Simulation summary

Within r2SCAN meta-GGA, neutral Ge on the Ru site (site 3 of 3) in Sc6Ru5Ge (Immm, no. 71) (24-site supercell) is found to have a near-Fermi-level density of states (DOS, window half-width ≈ 0.4 eV) of 0.390 states/eV per atom.

A neutral missing Ir atom in IrCu2Al9 (P4/mmm, no. 123) (48-site supercell) was studied in DFT (PBEsol), where its near-Fermi-level density of states (DOS, window half-width ≈ 0.4 eV) equals 0.350 states/eV per atom.

Within HISS, neutral Zn on the Sc site in Sc3Co2Zn3 (P-62m, no. 189) (24-site supercell) is found to have a near-Fermi-level density of states (DOS, window half-width ≈ 0.4 eV) of 0.484 states/eV per atom.

Within HSE06 hybrid DFT, Ti at the Ca position (4-fold site) in Ca5Pd2 (P-1, no. 2) (1 in every 20 substituted) is found to have a near-Fermi-level density of states (DOS, window half-width ≈ 0.4 eV) of 0.588 states/eV per atom.

Zn at the Cu position in theta-CuGa2 (P4/mmm, no. 123) (1 in every 8 substituted) was studied in r2SCAN meta-GGA, where its near-Fermi-level density of states (DOS, window half-width ≈ 0.4 eV) equals 0.251 states/eV per atom.

Within rVV10, Li at the Ta position (site 2 of 2) in 4Hb-tantalum(IV) sulfide (1 in every 12 substituted) is found to have a near-Fermi-level density of states (DOS, window half-width ≈ 0.4 eV) of 0.492 states/eV per atom.

O at the N position (next to 3 Hf and 3 V) in Hf2TiVN4 (R-3m, no. 166) (O doping level: 25%) was studied in DFT (PBEsol), where its near-Fermi-level density of states (DOS, window half-width ≈ 0.4 eV) equals 0.500 states/eV per atom, its spin polarization P close to the Fermi level equals 12.82 %, its net spin magnetisation per cell equals 0.887 Bohr magnetons and its maximum spin magnetic moment on a single atom equals 0.739 Bohr magnetons.

The (11-20) facet of ZrCuAl (P-6m2, no. 187) (d_slab = 8.4 Å) was studied in r2SCAN meta-GGA, where its near-Fermi-level density of states (DOS, window half-width ≈ 0.4 eV) equals 0.803 states/eV per atom.

Within DFT-LDA, Pt6ZnSb (P4/mmm, no. 123) is found to have a near-Fermi-level density of states (DOS, window half-width ≈ 0.4 eV) of 0.502 states/eV per atom.

Within vdW-DF3-opt1, Li at the Bi position in anti-ThCr2Si2-type La2BiO2 (1 in every 5 substituted) is found to have a near-Fermi-level density of states (DOS, window half-width ≈ 0.4 eV) of 0.184 states/eV per atom.

Ge6C (C2/m, no. 12) was studied in r2SCAN+SOC, where its near-Fermi-level density of states (DOS, window half-width ≈ 0.4 eV) equals 0.054 states/eV per atom.

Within r2SCAN meta-GGA, a neutral missing Pt atom (10-fold site) in MoPt2Ge3 (Pmc21, no. 26) (24-site supercell) is found to have a near-Fermi-level density of states (DOS, window half-width ≈ 0.4 eV) of 0.281 states/eV per atom.

Ag at the Ir position (site 1 of 3) in Ta3Ir5 (Cmmm, no. 65) (1 in every 20 substituted) was studied in HSE06 hybrid DFT, where its near-Fermi-level density of states (DOS, window half-width ≈ 0.4 eV) equals 0.478 states/eV per atom.

Within r2SCAN+rVV10, a neutral N-on-Cr antisite in Cr2RhN (P-6m2) (36-atom cell) is found to have a near-Fermi-level density of states (DOS, window half-width ≈ 0.4 eV) of 0.828 states/eV per atom.

Within HSE12, neutral Ag on the Pd site in Pd4Ag3Te (I4/mmm, no. 139) (32-site supercell) is found to have a near-Fermi-level density of states (DOS, window half-width ≈ 0.4 eV) of 0.303 states/eV per atom.

A neutral missing Pd atom in SrPd2Au4 (I4/mmm, no. 139) (28-site supercell) was studied in r2SCAN meta-GGA, where its near-Fermi-level density of states (DOS, window half-width ≈ 0.4 eV) equals 0.307 states/eV per atom.